First-principles data

With optB88-vdW//r2SCAN+rVV10, we obtain for the reaction MoO2Cl2 → MoO2Cl* + Cl* at a full inhibitor layer of trimethoxy(propyl)silane (bound by Si(nPr)(OMe)3 → SiC5H13O2* + CH2O* + ½ H2; 2.0 per nm²), less one molecule per cell, on clean W(110) (supercell area of 1.48 nm²) (remark: not checked against measurements; the reference layer relaxed to a lower form) an E(adsorbed products) − E(separated reactants) of -4.82 eV.
With r2SCAN+rVV10, we obtain for the reaction [CH3O3S]* + MoCl5 → Cl* + [CH3O3S]MoCl4 at a full inhibitor layer of methanesulfonic acid (bound by MeSO3H + OH* → CH3SO3* + H2O; 3.6 per nm²) on amorphous Al2O3 surface bearing 7.2 OH groups per nm² (supercell area of 1.11 nm²) (remark: not checked against measurements; one patch of a glass that a learned potential made; the slab has a lower form) a reaction energy including product desorption, relative to the separated reactants of 0.67 eV.
Calculations on the reaction dmpd* + O* → CH3C(CH2)CC(CH2)CH3* + OH* on Ru(10-11) (dmpd: 2,4-dimethylpentadienyl) with rev-vdW-DF2 (remark: not checked against measurements) yield an energy of reaction with all species adsorbed separately of 0.18 eV.
Calculations on the etch step *CuBr + *Br → CuBr2(g) (the Cu is an adatom, and takes Br from the terrace) on Cu(100) with 1.0 Br/nm² on the terrace (cell area 1.01 nm²) with r2SCAN+rVV10 (remark: not checked against measurements; the open-shell product is less sure) yield a ΔE_rxn (to separated products) of 4.04 eV and an E_des of the gaseous product of 3.96 eV.
With rev-vdW-DF2, we obtain for dissociation of adsorbed CH3NH into adsorbed CH2NH and an adsorbed H atom on Si-terminated IrSi(011) (axes b < a < c) (remark: not checked against measurements) an energy of reaction with all species adsorbed separately of 0.42 eV.
Calculations on the reaction Ni(Cp)* → Ni* + (Cp)* on Al/Ni-terminated NiAl(110) precovered with 12.8 Al per nm² (0.94 nm² cell) with RPBE//rev-vdW-DF2 (remark: this method puts whole depositions too far uphill; the surface itself rearranges) yield an energy of reaction with all species adsorbed separately of -0.39 eV.
Calculations on the reaction Si-O + HBr → Si-Br + H-O of one molecule with one Si-O bond in porous organosilicate glass (SiCOH) with two methyl groups to three Si (modelled as Si27C18O45H54) (mean over 3 typical bonds) with PBE0-D3(BJ) on r2SCAN+rVV10 geometries (remark: the same calculation in r2SCAN+rVV10 missed its lab check on reaction energies; the glass is a bond-switching model) yield a reaction energy relative to the gas-phase molecule and the pristine glass (negative = exothermic) of 0.27 eV.
With r2SCAN+rVV10//rev-vdW-DF2, we obtain for the reaction SiH3SiH* → SiH3* + SiH* on Co/Si-terminated CoSi(100) (remark: not checked against measurements; the slab's lower magnetic state isn't used) an energy of reaction with all species adsorbed separately of 0.19 eV.